Simulation summary

Sn occupying Si sites at the (131) twin plane in C54 TiSi2, 1.37 nm⁻² solute, setting a < b < c by DFT-r2SCAN => d_min(Sn-Si) 2.66 angstrom, d_min(Sn-Ti) 2.70 angstrom, Bader-analysis charge state of the tin solute (negative = electrons gained) -0.16 e, increase in normal expansion over the pure, solute-free grain boundary 0.12 angstrom